Computed values

| compound | symmetry | theory | bulk modulus [GPa] |
|---|---|---|---|
| Mn4Ir7Ge6 | Im-3m | DFT (PBEsol) | 201 |
| Hf7B10N2 | R-3m | r2SCAN meta-GGA | 261 |
| Na4BiNb3O12 | R-3 | r2SCAN meta-GGA | 80 |
| MnZn7In15Sn8BiSb32 | P1 | r²SCAN+rVV10 | 47 |
| AgBi2Te4 | P-3m1 | r²SCAN+rVV10 | 31 |
| Lu8O11 | Cc | DFT (PBEsol) | 143 |
| Mg4TeSe3 | P3m1 | r²SCAN+rVV10 | 47 |
| Cs8TaMo3O16 | P-1 | r²SCAN+U | 21 |